Ni2Al5 [P63/mmc], neutral aluminum monovacancy (next to 6 Al and 6 Ni), cell size N_atoms = 28 by r2SCAN -> density of states N(E) averaged over approximately E_F ± 0.4 eV 0.331 states/eV per atom
2H-copper(I) aluminate [P63/mmc], (11-20) surface, d_slab = 7.1 Å by WC -> IP 4.89 eV
Mg2GeSiO6 [R3] by PBE+D3(BJ) -> calculated maximum gap around the Fermi energy 4.654 eV, calculated HOMO-LUMO gap 4.654 eV
CoNi2Al3 [P-3m1], (10-10) surface, 3.5 Å film by r2SCAN -> density of states N(E) averaged over approximately E_F ± 0.2 eV 0.554 states/eV per atom
Zn2PI [P3m1], (11-20) surface, d_slab = 8.1 Å by PBE -> E_vac − E_CBM 3.42 eV
Cd2HgS2Se [P3m1] by Stillinger-Weber (force field) -> Voigt–Reuss–Hill shear modulus 31.94 GPa, Hill Young's modulus E_H 81.52 GPa, c11 106.5 GPa, c12 39.36 GPa, c13 36.14 GPa, c33 109.9 GPa
TiHfCN [R3m], neutral C vacancy, 28-atom cell, from the pure elements by LAK (remark: doubtful: it includes the strain energy of another functional's geometry) -> energy of formation 1.82 eV
rutile HfO2 [P42/mnm], (001) surface, 9.6 Å film by LDA -> E_vac − E_CBM 2.57 eV; vs experimental value: HfO2 (phase not stated): electron affinity 2.5 eV
diamond cubic Si [Fd-3m], (311) surface, 9.8 Å film, hydrogen-capped by WC -> E_vac − E_CBM 3.62 eV
AuZn [P63/mmc], neutral Au vacancy, 32-atom cell by WC (remark: doubtful: the k-mesh, or the interpolation on it, may be too coarse) -> density of states N(E) averaged over approximately E_F ± 0.4 eV 0.263 states/eV per atom
MgCl2 (magnesium dichloride) [Pmma], two-dimensional crystal, 1 monolayer by rev-vdW-DF2 -> energy of cleavage 0.20 J/m^2
PbZnTe2 [P63mc], two-dimensional crystal, number of layers: 3 by HSE06 (remark: doubtful) -> E_vac − E_CBM 4.02 eV
HfCo2 [Fd-3m], neutral antisite cobalt on the hafnium sublattice, cell size N_atoms = 24 by PBEsol -> density of states N(E) averaged over approximately E_F ± 0.4 eV 1.272 states/eV per atom
CuAlAsI [R3m], two-dimensional crystal, 1 monolayer by PBE+D3(BJ) -> energy of cleavage 0.60 J/m^2
MnP-type PdSi [Pnma] by PBE (remark: doubtful: it includes the strain energy of another functional's geometry) -> ΔH_f -0.49 eV per atom; vs experimental value: formation enthalpy -54 kJ/mol
Pb4TeSSe2 [I4/mmm] by r2SCAN -> ρ 7.865 g/cm3, mean distance to the closest neighbouring atom 3.037 Å, a-axis length 6.245 Å, unit cell dimension c 12.41 Å, average distance between S and its 6 nearest neighbours 3.055 Å, average distance between Te and its 6 nearest neighbours 3.177 Å